interstitial H in amorphous In-Al-Zn oxide (In:Al:Zn = 3:1:2), charge 0, with H bonded to Zn at 1.62 Å, Zn at 1.69 Å, and 2.19 Å from the nearest O | r²SCAN (remark: a learned potential made the glass) | Bader charge of H -0.21 e
sodium chloride (space group Fm-3m), tensile loading in the [100] direction, uniaxial stress state | r²SCAN (remark: not checked against measurements; approximate; only a few wavevectors were tested) | true stress at the first instability (by a soft phonon) 2.95 GPa | engineering tensile strain at the first instability 10.2 %
h-BN (space group P63/mmc), N on B's site, at the measured lattice, charge -1, spin 1/2, about Cs symmetry, nucleus: B with 3 N at 1.42 to 1.45 Å, 5.25 Å from the atom with the most spin, mean of 2 alike | HSE (remark: a lower, rearranged state exists; in a test radical the isotropic part was over 25% off the all-electron value) | isotropic ¹¹B hyperfine coupling a 0.85 MHz | axial ¹¹B hyperfine coupling b (A∥ = a + 2b) 0.24 MHz
4H-silicon carbide, vacancy–P defect pair (Va_Si–P_C), 4H polytype, charge -3, C3v symmetry, atom: the defect's P, with 3 Si as neighbours | HSE06 at r²SCAN's lattice | single-atom (Einstein) wavenumber (stiffest axis, with all other atoms held) 422 cm-1
amorphous 5:1:6 indium-gallium-zinc oxide, O atom (bonded to 2 In and 1 Zn; to 2 In and 2 Zn without the defect; 1.51 Å from the defect) at interstitial H (charge -1; as a hydroxyl; nearest metals Zn at 2.2 Å, Zn at 2.4 Å, In at 2.5 Å, Zn at 2.7 Å and In at 2.7 Å) | LAK on r²SCAN geometries (remark: such values missed their lab check; a learned potential made the glass; it may ionize in a larger cell; metals trap two of the electrons, and in HSE06 such forms are almost never as stable as charge +1) | quadrupole coupling C_Q of ¹⁷O 2.53 MHz
clean Ir(111), band of the Ir-H stretch of IrH bonded to 9 Ir and Si (one mode per cell) at the reacting site before the step SiH2Cl* → SiH2* + Cl* (earlier: SiH2Cl2 dissociates at its bond to Cl), computational cell 1.0 nm² in area | GGA-PBEsol (remark: one H had left the Si atom beforehand, which the equation doesn't show) | mean length of the stretching bonds 1.610 Å
layered hexagonal (held flat) GaN with Ca on 4.17% of the cation sites and Ge on 4.17% of the cation sites, stress-free, one quasi-random Ga44Ca2Ge2N48 cell | GGA-PBEsol (remark: not checked against measurements) | energy relative to the wurtzite phase 438.3 meV per formula unit
amorphous In-Ga oxide (In:Ga = 1:5), Ga atom (neighbours O at 1.79, 1.79, 1.87 and 1.94 Å; nearest metal Ga at 2.69 Å; 2.29 Å from the defect) at interstitial H (charge +1; as a hydroxyl; nearest metals Ga at 2.3 Å, Ga at 2.5 Å, In at 2.5 Å, Ga at 2.6 Å and Ga at 3.0 Å) | r²SCAN ΔSCF (remark: not checked against measurements; a learned potential made the glass; without the cell's charged background, about 0.2 eV higher per unit of positive charge) | core-level Ga 2p binding-energy shift (relative to its element's mean in the defect-free film) -0.05 eV
monoclinic ZrO2 (space group P21/c), Y on Zr's site next to a vacancy of O, charge 0, spin 1/2, on the O site with 3 Zr at a mean 2.09 Å, about C1 symmetry, nucleus: Zr with 6 O at 2.05 to 2.27 Å, 3.49 Å from the atom with the most spin | PBEsol on HSE06 geometries (remark: not checked against measurements) | quadrupole coupling eQVzz/h of ⁹¹Zr -44.4 MHz
wet-etch reaction in which aqueous F⁻ breaks the Si-Si bond of silicon modeled as a SiH2(SiH3)-SiH3 cluster, associative attack at 1 molar etchant, with 4 more water molecules included explicitly | ωB97M-V/SMD//B3LYP-D4 (remark: this method missed its lab check) | gas-phase electronic part of the Gibbs energy barrier at 25 °C -3.2 kJ/mol | continuum solvation part of the Gibbs energy barrier at 25 °C 58.4 kJ/mol | zero-point part of the Gibbs energy barrier at 25 °C -5.9 kJ/mol | thermal enthalpy part of the Gibbs energy barrier at 25 °C -1.6 kJ/mol | entropic (-TΔS) part of the Gibbs energy barrier at 25 °C 55.1 kJ/mol
excess boron atom in a-Ti35Al15N50, single configuration, highest saddle point along the easiest infinite (percolating) pathway, N/Ti/Ti/Ti neighbours at 1.36/2.14/2.21/2.40 Å, no zero-point correction | PBEsol on rescaled r²SCAN geometries (remark: not checked against measurements; the glass itself settled at a saddle, which makes this unsure; for H in metallic glasses such barriers are mostly above the measured ones; a learned potential made the glass) | activation energy of permeation (per atom, from α-rhombohedral B) 2.32 eV
gas-phase dissociative electron attachment e⁻ + AsMe2(OiPr) → AsMe2⁻ + OiPr | PBE0-D3(BJ)//ωB97X-D3(BJ) (remark: not checked against measurements) | thermochemical threshold energy at 0 K 2.40 eV
reaction NH3* + I* → NH2* + HI* on the Co/Si-terminated CoSi2(110) surface | r²SCAN+rVV10//rev-vdW-DF2 (remark: the same calculation in rev-vdW-DF2 missed its lab check) | activation barrier from the separately adsorbed reactants 1.60 eV
NbSi2 (space group P6222), Na on Si's site | optB86b-vdW on r²SCAN geometries (remark: not checked against measurements) | solution energy (against bulk Na and bulk Si) 3.12 eV
diamond cubic silicon, Te–Te defect pair (Te_Si–Te_Si), charge +1, spin 1/2, about C3v symmetry, nucleus: Si with 4 Si at 2.34 to 2.36 Å, 5.75 Å from the atom with the most spin, mean of 3 alike | HSE (remark: probably depends on the cell's size; the isotropic part lacks core polarization) | principal ²⁹Si hyperfine value (smallest in size) -17.4 MHz | principal ²⁹Si hyperfine value (middle in size) -17.6 MHz | principal ²⁹Si hyperfine value (largest in size) -18.5 MHz
a free-standing (-111) film of 6 cation layers cut from monoclinic (P21/c) Hf0.5Zr0.5O2, Hf and Zr in alternate planes, bare, doped with 1 N for O and 1 F for O per 44 Å² cell, dopants in the second cation layer | LDA on r²SCAN+rVV10 geometries (remark: the same calculation in r2SCAN+rVV10 missed its lab check) | segregation energy from the film's middle (negative if favorable) -0.144 eV per N
cyclo[CH(SiI)CHCHCHCH] adsorbed on Si-terminated HfSi(210) (axes b < c < a) | rev-vdW-DF2 (remark: some starts fell apart, so it may be short-lived) | longest C-C bond length within the adsorbate 1.49 Å
the reaction chd* → cyclo[CH2CHCHCHCHCH]* + H* on Rh(111) precovered with 11.9 H per nm², 1.01 nm² cell, chd: 1,3-cyclohexadiene | harmonic transition-state theory on rev-vdW-DF2 (remark: this method missed its lab check on clean surfaces' barriers; any barrier to entering the layer is left out; may be too fast, as any rise to the separated fragments isn't counted) | log10 of the reaction probability per collision from the gas (300 °C, if the layer doesn't block it) 0.0
a-Al2O3/a-In3GaZn2O8 stack, Al atom (bonded to 1 H at 1.67 Å and 3 O at 1.73 to 1.77 Å; bonded to the added H; 0.4 Å into the amorphous Al2O3 from the interface) at an O vacancy with added H (charge +1; 0.8 Å into the amorphous In3GaZn2O8 from the interface) in a stack | r²SCAN ΔSCF on HSE06 geometries (remark: atoms' shifts narrowly missed their lab check; one small model of the interface; the frozen core made Al's shifts 12% off in test molecules) | core-level Al 2p binding-energy shift (relative to the mean line inside the amorphous Al2O3 without the defect) 0.22 eV
bare, unpassivated (-111) surface of the monoclinic polymorph of HfO2, F atom (in F3S; bonded to S, and to Hf of the surface; F-S 1.82 Å, F-surface Hf 2.25 Å) of reacted SF4 (split into F3S (on Hf and O) and F (on Hf)), adsorbate coverage of 0.76 per nm² | HSE06 ΔSCF on r²SCAN+rVV10 geometries (remark: its lab check passed, but had no case like this; other products may be lower) | core-level F 1s binding energy (from the vacuum level of the adsorbate-free surface, calibrated to one measured line) 691.08 eV
amorphous GaZnO_x (Ga/Zn = 2/1), O atom (bonded to 2 Ga and 1 Zn; 3.71 Å from the defect) at interstitial H (charge -1; as a hydroxyl; nearest metals Zn at 2.3 Å, Ga at 2.5 Å, Ga at 3.1 Å, Zn at 3.4 Å and Ga at 3.4 Å) | r²SCAN (remark: such values missed their lab check; a learned potential made the glass; metals trap two of the electrons) | quadrupole coupling C_Q of ¹⁷O 5.16 MHz | field-gradient asymmetry η 0.64
H interstitial near the o-HfO2(100)/a-Al2O3 interface, z = 3.5 Å into a-Al2O3 (z = 0 at interface 1), nearest bonded atoms 1 O at q = +1 and 2 Al at q = -1 | TASK (remark: one site in one model; its depth differs with its charge; the same calculation in HSE06 missed its lab check) | transition level above valence band of orthorhombic HfO2 (+1/-1) 3.48 eV
ZnO(10-10) (wurtzite), fluorinated, 11.9 F per square nanometre, Cl atom (in Cl3Zr; bonded to Zr) of reacted ZrCl4 (split into Cl3F2Zr (with F2 from the slab, on O and Zn) and Cl (on Zn)), adsorbate coverage of 0.75 per nm² | r²SCAN+rVV10 (remark: the surface is metastable, as it has a lower form; other products may be lower) | bond length Cl-Zr 2.34 Å | height above the adsorbate-free surface's top heavy atom 2.6 Å
NbAl3 (space group I4/mmm), Rh on Al's site, the lowest of the inequivalent sites, rich limits set by the pure elements or spontaneous vacancies, ignoring other compounds | optB86b-vdW on r²SCAN geometries (remark: not checked against measurements) | solution energy (Nb-rich, Rh from bulk Rh) -0.53 eV | solution energy (Al-rich, Rh from bulk Rh) 0.03 eV